According to the RPA on the volume (on r2SCAN's orbitals), MgHgCd2S4 (I-42m) has a RPA atomic volume of 24.46 Å³ per atom.
At the the RPA on the volume (on r2SCAN's orbitals) level, tetragonal HfCuSiAs (P4/nmm, #129) shows a RPA atomic volume of 15.92 Å³ per atom.
According to the RPA on the volume (on r2SCAN's orbitals), orthorhombic Mg$_{2}$GaPN$_{4}$ (Pmn2$_{1}$, #31) has a RPA atomic volume of 10.99 Å³ per atom.
At the the RPA on the volume (on r2SCAN's orbitals) level, Co₃ZnB₂ (C2/m, No. 12) shows a RPA atomic volume of 9.25 Å³ per atom.
At the the RPA on the volume (on r2SCAN's orbitals) level, monoclinic Th$_{4}$Ge$_{3}$N$_{2}$ (C2/m, #12) shows a RPA atomic volume of 23.63 Å³ per atom.
According to the RPA on the volume (on PBEsol's orbitals), Na2ZnO2 (P21/c) has a RPA atomic volume of 13.13 Å³ per atom.
According to the RPA on the volume (on r2SCAN's orbitals), orthorhombic Li$_{2}$MgH$_{4}$ (Pbam, #55) has a RPA atomic volume of 9.28 Å³ per atom.
According to the RPA on the volume (on r2SCAN's orbitals), tetragonal Ag$_{2}$MgSiS$_{4}$ (I-42m, #121) has a RPA atomic volume of 21.60 Å³ per atom.
At the the RPA on the volume (on r2SCAN's orbitals) level, Th4CSe3 (Cmmm) shows a RPA atomic volume of 24.49 Å³ per atom.
According to the RPA on the volume (on r2SCAN's orbitals), trigonal AgPd$_{2}$Se$_{3}$ (P-3m1, #164) has a RPA atomic volume of 20.17 Å³ per atom.
At the the RPA on the volume (on r2SCAN's orbitals) level, Ba2Ta2O7 (Fd-3m) shows a RPA atomic volume of 14.63 Å³ per atom.
According to the RPA on the volume (on r2SCAN's orbitals), wolframite-type GaTaO$_{4}$ has a RPA atomic volume of 10.59 Å³ per atom.